Calculated properties

PBEsol run on H-passivated Si(100)-2×1 surface made up of H–Si–Si–H dimers, band of the skeletal bend at B bonded to two Cl and Si (mixed with the skeletal bend at Si bonded to B and three Si; motion of the slab's own bonds; one mode per cell) at the reacting site after the step Si-H* + BCl3 → Si-BCl2* + HCl, lateral cell size 1.2 nm² (remark: not checked against measurements; the product may have lower forms; less sure, as it couples to atoms that were held; rough, from few k-points) finished: in-plane IR intensity per cell (x + y) = 27 km/mol
PBEsol run on amorphous SiO₂ with a surface OH density of 4.1 nm⁻², band of the antisymmetric C-H stretch of CH3 bonded to C (2 modes per cell) at the reacting site after the step O-H* + Si(nPr)(OMe)3 → O-Si(nPr)(OMe)2* + MeOH, lateral cell size 1.5 nm² (remark: not checked against measurements; one small patch, and a learned potential made the glass; the product may have lower forms; rough, from few k-points) finished: in-plane IR intensity per cell (x + y) = 44 km/mol
PBEsol run on AlN(0001), with NH2 on three in four of the top Al atoms and NH3 on the rest, band of the antisymmetric N-H stretch of weakly hydrogen-bonded NH2 bonded to Al (6 modes per cell), 1.0 nm² cell (remark: not checked against measurements; the slab has an unscreened polarization field; rough, from few k-points) finished: in-plane IR intensity per cell (x + y) = 750 km/mol
r2SCAN+rVV10 run on (0001) surface of β-Si₃N₄ bearing 6.0 NH₂ and 6.0 NH per square nanometer, band of the bend of NH bonded to two Si (2 modes per cell) at the reacting site before the step Mo(CO)6 → Mo(CO)5* + CO, lateral cell size 1.5 nm² (remark: not checked against measurements) finished: per-cell infrared absorption intensity for light polarized normal to the surface = 20 km/mol
PBEsol run on Ge(100)-(2×1):H,OH (one of each per dimer, OH at the same end of every dimer in a row), band of the Hf-Cl stretch of Cl bonded to Hf (the lower in wavenumber of 2 such; one mode per cell) at the reacting site after the step O-H* + HfCl4 → O-HfCl3* + HCl, lateral cell size 1.3 nm² (remark: not checked against measurements; the product may have lower forms; rough, from few k-points) finished: in-plane IR intensity per cell (x + y) = 110 km/mol
rev-vdW-DF2 run on Si0.5Ge0.5(100), with OH on each dimer's Si and H on its Ge, on alternate sides of the row, band of the Si-O stretch of OH bonded to Si (mixed with the bend of OH bonded to Si; motion of the slab's own bonds; the lower in wavenumber of 2 such; 4 modes per cell), lateral cell size 1.2 nm² (remark: not checked against measurements; one random arrangement of the alloy) finished: per-cell infrared absorption intensity for light polarized normal to the surface = 260 km/mol
PBEsol run on hydroxylated α-Al2O3(0001), with 15.3 bridging OH per nm², band of the symmetric C-H stretch of CH3 bonded to O (one mode per cell) at the reacting site after the step O-H* + Hf(MeCp)2Me(OMe) → O-Hf(MeCp)2(OMe)* + CH4, 1.4 nm² cell (remark: not checked against measurements; the product may have lower forms; rough, from few k-points) finished: in-plane IR intensity per cell (x + y) = 170 km/mol
PBEsol run on hydroxylated (1̄11) surface of monoclinic HfO₂ with 2.3 terminal OH/nm² and 2.3 bridging OH/nm², band of the skeletal bend at Hf bonded to seven O (mixed with the Hf-O stretch of O bonded to C and Hf; antisymmetric Hf-O stretch of O bonded to C and two Hf; one mode per cell) at the reacting site after the step O-H* + Hf(OMe)4 → O-Hf(OMe)3* + MeOH, lateral cell size 1.3 nm² (remark: not checked against measurements; the product may have lower forms; less sure, as it couples to atoms that were held) finished: per-cell infrared absorption intensity for light polarized normal to the surface = 33 km/mol